Computed values

According to r²SCAN with HSE06 band edges, La(Ca) in CaBa2F6 (space group Immm, No. 71) (growth conditions giving the lowest defect formation energy) (remark: further charges may be stable) has a formation energy (EF = Eg/2) of -2.97 eV.
According to r²SCAN with HSE06 band edges, F on O's site in As2O5 (space group P212121) (site 4a at 0.1 0.32 0.54, in equilibrium with the phases into which the crystal would decompose) (remark: further charges may be stable) has a formation energy (EF = Eg/2) of -0.18 eV.
According to r²SCAN with HSE06 band edges, H(i) in Bi2NdO4I (space group P4/mmm, No. 123) (growth conditions giving the lowest defect formation energy) has a formation energy (EF = Eg/2) of 0.26 eV.
At the r²SCAN with HSE06 band edges level, interstitial O in hexagonal BaTiO3 (space group P63/mmc) (in the growth that favours it most) (remark: further charges may be stable; The perfect crystal gains by a distortion that a defect or a carrier set off in another calculation, so it is probably unstable at 0 K, and these numbers are for the undistorted form) shows a formation energy (EF = Eg/2) of 2.77 eV.
According to r²SCAN+rVV10 with HSE06 band edges, V(Ga) in chalcopyrite silver gallium selenide (space group I-42d, No. 122) (growth conditions giving the lowest defect formation energy) (remark: further charges may be stable) has a formation energy (EF = Eg/2) of 1.68 eV.
According to r²SCAN with HSE06 band edges, V(Sr) in ScBiSr2O6 (space group P21/c, No. 14) (growth conditions giving the lowest defect formation energy) has a formation energy (EF = Eg/2) of 3.25 eV.
According to r²SCAN with HSE06 band edges, S(Si) in BeAg2SiS4 (space group I-4, No. 82) (growth conditions giving the lowest defect formation energy) has a formation energy (EF = Eg/2) of 2.43 eV.
At the r²SCAN with HSE06 band edges level, Ag vacancy in AgHg2GaS4 (space group I-42m) (in the growth that favours it most) (remark: further charges may be stable) shows a formation energy (EF = Eg/2) of 0.48 eV.